Calculated properties

## Ca2TiPt4Si3 [P-4m2, No. 115]
r²SCAN results
states at the Fermi level: 0.65 per eV per atom

## Ba6N3Te [P2_1/m, No. 11]
HSE results
calculated band gap: 0.0 eV